## orthorhombic Cu<sub>4</sub>Ce<sub>3</sub>Ge<sub>4</sub> [Immm]
r²SCAN results
average Bader volume of Ce: 20.4 Å3
average Bader volume of Cu: 14.9 Å3
average Bader volume of Ge: 21.7 Å3

## FeCr2SeS3 [Cm]
r²SCAN results
average Bader volume of Fe: 10.9 Å3
average Bader volume of Cr: 9.7 Å3
average Bader volume of Se: 24.7 Å3
average Bader volume of S: 22.8 Å3

## hexagonal TiU<sub>3</sub>Sb<sub>5</sub> [P6<sub>3</sub>/mcm]
r²SCAN+rVV10 results
average Bader volume of U: 22.5 Å3
average Bader volume of Ti: 12.2 Å3
average Bader volume of Sb: 29.4 Å3

## monoclinic Ga<sub>2</sub>CoLa<sub>3</sub> [C2/c]
r²SCAN results
average Bader volume of La: 26.4 Å3
average Bader volume of Co: 21.0 Å3
average Bader volume of Ga: 27.3 Å3

## NaTlOsBr6 [P-31c]
r²SCAN+rVV10 results
average Bader volume of Na: 9.5 Å3
average Bader volume of Tl: 31.5 Å3
average Bader volume of Os: 15.6 Å3
average Bader volume of Br: 37.4 Å3

## C16H28CoN2O8 [P-1]
r²SCAN+rVV10 results
average Bader volume of N: 8.6 Å3
average Bader volume of H: 5.9 Å3
average Bader volume of Co: 10.1 Å3
average Bader volume of C: 7.1 Å3
average Bader volume of O: 14.5 Å3

## monoclinic PuHgBa<sub>2</sub>S<sub>5</sub> [Cc]
r²SCAN+rVV10 results
average Bader volume of Ba: 26.1 Å3
average Bader volume of Hg: 23.8 Å3
average Bader volume of Pu: 19.1 Å3
average Bader volume of S: 28.7 Å3

## rhombohedral U<sub>3</sub>CeK<sub>3</sub>Se<sub>8</sub> [R-3m]
r²SCAN+rVV10 results
average Bader volume of K: 22.1 Å3
average Bader volume of Ce: 21.2 Å3
average Bader volume of U: 22.2 Å3
average Bader volume of Se: 39.7 Å3

## orthorhombic CuAc<sub>2</sub>CeS<sub>5</sub> [Cmc2<sub>1</sub>]
r²SCAN results
average Bader volume of Ce: 20.0 Å3
average Bader volume of Cu: 13.6 Å3
average Bader volume of Ac: 23.9 Å3
average Bader volume of S: 27.6 Å3

## monoclinic NiBa<sub>2</sub> [C2/m]
r²SCAN+rVV10 results
average Bader volume of Ba: 50.4 Å3
average Bader volume of Ni: 28.1 Å3

## monoclinic NiHg<sub>2</sub>K<sub>2</sub>Br<sub>8</sub> [C2/m]
r²SCAN+U+rVV10 results
average Bader volume of K: 21.3 Å3
average Bader volume of Hg: 24.1 Å3
average Bader volume of Ni: 12.3 Å3
average Bader volume of Br: 35.2 Å3

## hexagonal Yb<sub>3</sub>CsSe<sub>4</sub> [P6<sub>3</sub>/mmc]
r²SCAN+rVV10 results
average Bader volume of Cs: 36.3 Å3
average Bader volume of Yb: 16.3 Å3
average Bader volume of Se: 35.2 Å3